Compound, Space group, Case, Theory, Result
Hf2NbSe2Te4, #156, +0.5% [11-20] uniaxial strain, r2SCAN+D3(BJ), strain averaged over the two transverse directions -0.110 %
Nb3Ru2Mo4, #164, -, MACE-MPA-0 (machine-learned potential), G_VRH 76.48 GPa; Young's modulus E in the Hill approximation 209.9 GPa; elastic tensor component C11 375.6 GPa; elastic tensor component C12 214.8 GPa; elastic tensor component C13 234.0 GPa; elastic tensor component C33 354.3 GPa
Cs2Au2Te5Se, #5, -, PET-OMat-S (machine-learned potential), mean atomic volume 40 A^3/atom
chalcopyrite copper indium ditelluride, -, "ε = -3% along [100], all other strain components zero", PBEsol, strain energy per atom 5.861 meV per atom; uniaxial normal stress (compression negative) -2.150 GPa
Cs2HgGeSe4, #121, -, PBEsol, E_form -0.7 eV/atom
Cs3FBr2, #164, -, SevenNet-0 (machine-learned potential), elastic tensor component C44 7.94 GPa; ν (Hill average) 0.366; v_L (polycrystal) 2.470 km s⁻¹; S-wave velocity of the polycrystalline material 1.134 km s⁻¹; Debye temperature Θ_D from the average sound velocity 109.5 K
PbGe2, #164, -, r2SCAN, calculated density 6.774 g/cm3; average nearest-neighbor distance ⟨d_NN⟩ 2.538 Å; a-axis lattice constant 4.320 Å; cell parameter along the c axis 10.69 Å; mean bond length between the Pb site and its 4 nearest neighbours 2.769 Å
PdPtGe, #186, -, optB88-vdW, "near-Fermi-level density of states (DOS, window half-width ≈ 0.2 eV) 0.361 states/eV per atom"
Mg2SnPbS2Se2, #8, -, optB88-vdW, harmonic average of the effective mass of holes over crystal directions 0.493 m0; ΔE_mix vs. C2/m MgPbSSe and C2/m MgSnSSe 0.246 meV per atom
SrCoO6Br, P312, on the lattice of SrCoO6I, HSE06, average nearest-neighbor distance ⟨d_NN⟩ 1.897 Å; mean bond length between the Br site and its 6 nearest neighbours 1.798 Å
GaPSSe3, #1, biaxially strained by +0.5% in the (001) plane, vdW-DF3-opt1, calculated smallest direct gap 1.774 eV
wurtzite cadmium monosulfide, -, -2% [0001] uniaxial strain, r2SCAN+D3(BJ)-ATM, strain energy per atom 1.920 meV per atom; uniaxial normal stress (compression negative) -1.195 GPa